## Li2H6PtO6 in No. 147, -0.75% equibiaxial strain in (0001)
r²SCAN+D3(BJ) results
remark: without LO-TO splitting
highest optical phonon frequency at Γ: 3568 cm-1

## MgIr3 in Imm2, at 12 GPa
HSE results
remark: without LO-TO splitting
highest optical phonon frequency at Γ: 372 cm-1

## Ca3SiO in No. 74, -1% equibiaxial strain in (001)
HSE results
remark: without LO-TO splitting
highest optical phonon frequency at Γ: 403 cm-1

## ordered InAs0.75Sb0.25 in No. 160, -0.5% equibiaxial strain in (0001)
GGA-PBEsol results
remark: without LO-TO splitting
highest optical phonon frequency at Γ: 214 cm-1

## In4BiSb3 in No. 215, uniaxial [001] strain of +2.4%
r²SCAN results
remark: without LO-TO splitting
highest optical phonon frequency at Γ: 167 cm-1

## Hg7S3SeTe3 in No. 160
PET-OMat-S (machine-learned potential) results
remark: without LO-TO splitting
highest optical phonon frequency at Γ: 251 cm-1

## In4AlPAs4 in No. 160, uniaxial [11-20] strain of -3%
GGA-PBEsol results
remark: without LO-TO splitting
highest optical phonon frequency at Γ: 355 cm-1

## Ti2Cd in No. 139
HSE results
remark: without LO-TO splitting
highest optical phonon frequency at Γ: 301 cm-1

## BaLaNO in No. 160, +1% equibiaxial strain in (10-10)
r²SCAN results
remark: without LO-TO splitting
highest optical phonon frequency at Γ: 449 cm-1

## Ca2In2O5 in No. 121
r²SCAN+D4 results
remark: without LO-TO splitting
highest optical phonon frequency at Γ: 673 cm-1

## Rh4As4Te3S in No. 8, in the Rh4As4Se3S lattice
r²SCAN results
remark: without LO-TO splitting
highest optical phonon frequency at Γ: 355 cm-1

## IrWO5 in No. 38
MACE-MPA-0 (machine-learned potential) results
remark: without LO-TO splitting
highest optical phonon frequency at Γ: 805 cm-1

## TiCr2 in Fd-3m
PET-OMat-S (machine-learned potential) results
remark: without LO-TO splitting
highest optical phonon frequency at Γ: 413 cm-1

## TiRuRhMg in No. 216
DFT-LDA results
remark: without LO-TO splitting
highest optical phonon frequency at Γ: 347 cm-1

## HgTlAs3O6 in No. 146
r²SCAN results
remark: without LO-TO splitting
highest optical phonon frequency at Γ: 824 cm-1

## YHfZn4 in No. 123
PET-OMAD-S (machine-learned potential) results
remark: without LO-TO splitting
highest optical phonon frequency at Γ: 187 cm-1

## stannite Cu2ZnGeS4 in No. 121, under uniaxial strain of +2.4% in the [001] direction, other dimensions fixed
HSE results
remark: without LO-TO splitting
highest optical phonon frequency at Γ: 378 cm-1

## BaMgAsBr in No. 129, +2% biaxial strain parallel to (110), zero out-of-plane strain
PET-OMAD-S (machine-learned potential) results
remark: without LO-TO splitting
highest optical phonon frequency at Γ: 259 cm-1

## Nb3Pd2 in No. 139
HSE results
remark: without LO-TO splitting
highest optical phonon frequency at Γ: 243 cm-1

## HfIrCu in No. 63
PET-MAD-S 1.6 (machine-learned potential) results
remark: without LO-TO splitting
highest optical phonon frequency at Γ: 233 cm-1

## Zr8LiPdAg2 in No. 139
GGA-PBEsol results
remark: without LO-TO splitting
highest optical phonon frequency at Γ: 411 cm-1

## NiCu4 in No. 87, in the TiCu4 lattice
r²SCAN results
remark: without LO-TO splitting
highest optical phonon frequency at Γ: 197 cm-1

## B-Nb2O5 in No. 15
r²SCAN results
remark: without LO-TO splitting
highest optical phonon frequency at Γ: 937 cm-1
lab value: highest zone-centre phonon 935 cm⁻¹ (B, 298 K)

## AuSnAs in No. 156
PET-OMAD-S (machine-learned potential) results
remark: without LO-TO splitting
highest optical phonon frequency at Γ: 140 cm-1